Calculated properties

With the study of adsorption in BEEF-vdW (on RPBE's structures), we obtain for the V5Ge3C(10-10) surface [P63/mcm, hexagonal] (slab: large) a σ(E_ads) of CO from the BEEF-vdW ensemble of 0.14 eV.
With the study of adsorption in BEEF-vdW (on RPBE's structures), we obtain for the Zr2HfC2(10-1) surface [C2/c, monoclinic] (slab: large) a σ(E_ads) of CO from the BEEF-vdW ensemble of 0.42 eV.
With the study of adsorption in BEEF-vdW (on RPBE's structures), we obtain for the AlNb6Ta(100) surface [Pm-3, cubic] a σ(E_ads) of CO from the BEEF-vdW ensemble of 0.22 eV.
Calculations on the Rh3Sr2P3(001) surface [Immm, orthorhombic] with the study of adsorption in BEEF-vdW (on RPBE's structures) yield a σ(E_ads) of CO from the BEEF-vdW ensemble of 0.22 eV.
Calculations on the Ta2ZrC3(01-12) surface [P-3m1, trigonal] (slab: large) with the study of adsorption in BEEF-vdW (on RPBE's structures) yield a σ(E_ads) of CO from the BEEF-vdW ensemble of 0.13 eV.
Calculations on the (100) surface of V6IrGe [Pm-3] with the study of adsorption in BEEF-vdW (on RPBE's structures) yield a σ(E_ads) of CO from the BEEF-vdW ensemble of 0.21 eV.
With the study of adsorption in BEEF-vdW (on RPBE's structures), we obtain for the Pd2Nb(110) surface [Immm, orthorhombic] (slab: large) a σ(E_ads) of CO from the BEEF-vdW ensemble of 0.17 eV.